First-principles data

At the r²SCAN level, neutral Vac(In) in hexagonal GdInO₃ (In-rich regime) shows an energy of formation of 8.4 eV.
At the r²SCAN level, neutral Vac(Ir) in Y₄IrIn (F4̄3m, cubic) (Ir-rich regime) shows an energy of formation of 2.7 eV.
According to r²SCAN, neutral Vac(O) in normal spinel Mg₂SnO₄ (O-rich regime) has an energy of formation of 4.0 eV.
At the r²SCAN level, neutral Vac(S) in Sr₂SnS₃F₂ (Pnma, orthorhombic) (8d (0.26, 0.63, -0.01), S-rich chemical potentials) shows an energy of formation of 1.3 eV.
According to r²SCAN, a neutral Se vacancy in In2AsSe (R-3m) (Se-rich) has an energy of formation of 2.7 eV.
According to r²SCAN, neutral Vac(Si) in fluor-topaz (Al₂SiO₄F₂) (Si-rich regime) has an energy of formation of 15.7 eV.
At the r²SCAN level, neutral Vac(Zn) in Ni₂₁Zn₂B₂₀ (I4/mmm, tetragonal) (Zn-rich regime) shows an energy of formation of 1.1 eV.
According to r²SCAN, neutral Vac(Ni) in WNi₄ (I4/m, tetragonal) (Ni-rich regime) has an energy of formation of 1.9 eV.
According to r2SCAN+rVV10, neutral Vac(Se) in ordered ZnTe₀.₇₅Se₀.₂₅ (P4̄3m, cubic) (Se-rich regime) has an energy of formation of 3.9 eV.
At the r²SCAN level, neutral Vac(Y) in Y₅TiN₆ (C2/m, monoclinic) (4g (0, 0.34, 0), yttrium-rich growth) shows an energy of formation of 3.7 eV.
According to r²SCAN, neutral Vac(Cu) in beta1-Cu₃Al (8c site (0.25, 0.25, 0.25), under Cu-rich conditions) has an energy of formation of 0.4 eV.
At the r²SCAN level, neutral Vac(Y) in YBO₃ (Cmcm, orthorhombic) (lattice site 4a (0 0 0), μ_Y at the Y-rich limit) shows an energy of formation of 14.2 eV.